Calculated properties

formula  space group  theory  result  lab value
Sr₄As₂O  #139  GGA-PBE  crystal density 4.39 g/cc; energy relative to competing phases -38 meV per atom; cohesive energy (E_coh) 3.83 eV per atom  -
BaMgSi  #129  GGA-PBE  crystal density 3.70 g/cc; energy relative to competing phases -87 meV per atom; cohesive energy (E_coh) 3.05 eV per atom; DOS(E_F) 0.10 per eV per atom  density = 3.76 g/cm³ (anti-PbFCl type, from cell volume, X-ray)
NO₃Br  #36  vdW-DF2  crystal density 2.65 g/cc  -
SmAsO4  I41/amd  r²SCAN  crystal density 5.78 g/cc; energy relative to competing phases -257 meV per atom  -
KTaS₃  #4  r2SCAN+rVV10  crystal density 4.24 g/cc; cohesive energy (E_coh) 4.99 eV per atom  -
NiBe₃P₂  #224  r²SCAN  crystal density 3.59 g/cc; energy relative to competing phases 181 meV per atom; cohesive energy (E_coh) 4.01 eV per atom; DOS(E_F) 0.01 per eV per atom  -
Ca₃BiO₃I₃  #11  r2SCAN+rVV10  crystal density 4.91 g/cc; energy relative to competing phases 2 meV per atom; cohesive energy (E_coh) 4.44 eV per atom  -
RbTlSe₂  #122  r2SCAN+rVV10  crystal density 5.46 g/cc; energy relative to competing phases 57 meV per atom; cohesive energy (E_coh) 2.91 eV per atom  -
NaNb₂O₄  #58  GGA-PBE  crystal density 4.96 g/cc; energy relative to competing phases 32 meV per atom; cohesive energy (E_coh) 6.29 eV per atom; DOS(E_F) 0.54 per eV per atom  -
2H-BaMnO3  P63/mmc  r2SCAN+U  crystal density 5.83 g/cc  BaMnO3 (β, hexagonal, P63/mmc): density = 6.11 g/cm³ (X-ray density)
YCuSiSe₄  #82  r2SCAN+rVV10  crystal density 5.17 g/cc; cohesive energy (E_coh) 4.40 eV per atom  -
Fe₃B  #63  r²SCAN  crystal density 7.46 g/cc; energy relative to competing phases 15 meV per atom; cohesive energy (E_coh) 5.21 eV per atom; DOS(E_F) 0.37 per eV per atom  Fe3B (tetragonal, I-4): density = 7.3 g/cm³ (theoretical density)
K₂Sr(O₂)₂  #115  r²SCAN  crystal density 3.40 g/cc; energy relative to competing phases 226 meV per atom; cohesive energy (E_coh) 3.49 eV per atom  -
Mn₂PdRhTe₂  #115  r²SCAN  crystal density 7.91 g/cc; cohesive energy (E_coh) 3.89 eV per atom; DOS(E_F) 0.23 per eV per atom  -
AgMgScS₃  #44  r2SCAN+rVV10  crystal density 4.07 g/cc; energy relative to competing phases 38 meV per atom; cohesive energy (E_coh) 4.56 eV per atom  -
Sc₂OsSi₂  #12  r²SCAN  crystal density 6.48 g/cc; energy relative to competing phases 10 meV per atom; cohesive energy (E_coh) 5.98 eV per atom; DOS(E_F) 0.51 per eV per atom  -
KCu₂F₇  #71  r²SCAN  crystal density 3.88 g/cc; energy relative to competing phases 3 meV per atom; cohesive energy (E_coh) 3.46 eV per atom  -
Heusler Fe₂VGe  -  r²SCAN  crystal density 8.22 g/cc; energy relative to competing phases 57 meV per atom; cohesive energy (E_coh) 4.61 eV per atom; DOS(E_F) 0.34 per eV per atom  -
Fe2GeO5  P-1  r2SCAN+U  crystal density 4.54 g/cc; energy relative to competing phases 71 meV per atom  -
α-MnMoO₄  -  r²SCAN  crystal density 4.21 g/cc; energy relative to competing phases 23 meV per atom; cohesive energy (E_coh) 5.51 eV per atom  density = 4.05 g/cm³ (α, 297 K, pycnometry)
Cs₂FeO(PO₄)  #31  r2SCAN+U  crystal density 3.86 g/cc; energy relative to competing phases 2 meV per atom  -
cryolite-type Na₃YF₆  -  r²SCAN  crystal density 3.22 g/cc; energy relative to competing phases 63 meV per atom; cohesive energy (E_coh) 4.79 eV per atom  -
MgZr2In5  I4/mmm  r²SCAN  crystal density 7.41 g/cc; energy relative to competing phases 7 meV per atom; cohesive energy (E_coh) 3.46 eV per atom; DOS(E_F) 0.34 per eV per atom  -
Th₂O₂NH  #115  r²SCAN  crystal density 9.65 g/cc; energy relative to competing phases -36 meV per atom; cohesive energy (E_coh) 6.90 eV per atom  -